{"formula": "BaSr4Ta4O15", "sg": "P3m1", "xc": "r²SCAN", "effective mass of electrons [m0]": 0.86}
{"formula": "orthorhombic Ba2CaMgGe2", "sg": "Pmc2_1", "xc": "r²SCAN", "effective mass of electrons [m0]": 0.38}
{"formula": "orthorhombic CoPS (cobalt phosphosulphide)", "sg": "Pca2_1", "xc": "HSE", "effective mass of electrons [m0]": 1.83}
{"formula": "monoclinic LiCu2TaSe2S2", "sg": "P2", "xc": "r²SCAN", "remark": "doubtful", "effective mass of electrons [m0]": 0.99}
{"formula": "CaSn2S5", "sg": "Pmmn", "case": "sheet, 3 layers", "xc": "N12", "effective mass of electrons [m0]": 0.31}
{"formula": "HgZnSe2", "sg": "I-42d", "xc": "r²SCAN", "effective mass of electrons [m0]": 0.05}
{"formula": "monoclinic HfSn3S5Se3", "sg": "Pm", "xc": "rVV10", "remark": "doubtful: the gap is so narrow that the bands may be inverted", "effective mass of electrons [m0]": 0.47}
{"formula": "ZrSHCl", "sg": "R3m", "xc": "r2SCAN+D3(BJ)", "effective mass of electrons [m0]": 1.02}
{"formula": "monoclinic Zn4P2SbAs5", "sg": "Cm", "xc": "r²SCAN", "remark": "doubtful: the gap is so narrow that the bands may be inverted", "effective mass of electrons [m0]": 0.32}
{"formula": "cubic KBaHgBi", "sg": "F-43m", "xc": "GGA-PBEsol", "effective mass of electrons [m0]": 0.16}
{"formula": "monoclinic InGaSe3", "sg": "C2/m", "xc": "EV93", "effective mass of electrons [m0]": 0.19}
{"formula": "monoclinic MgAg2GeSe4", "sg": "C2", "xc": "mBJ", "effective mass of electrons [m0]": 0.23}
{"formula": "trigonal CdZn3Se3Te", "sg": "P3m1", "xc": "r²SCAN", "effective mass of electrons [m0]": 0.10}
{"formula": "tetragonal CaMg2CdTe2Se2", "sg": "I4/mmm", "xc": "HSE", "effective mass of electrons [m0]": 0.23}
{"formula": "monoclinic NaTaOCl4", "sg": "C2/m", "case": "two-dimensional structure, 1 ML", "xc": "rev-vdW-DF2", "effective mass of electrons [m0]": 1.04}
{"formula": "triclinic ZrS2Br2", "sg": "P-1", "case": "two-dimensional structure, 2 monolayers", "xc": "rev-vdW-DF2", "effective mass of electrons [m0]": 2.70}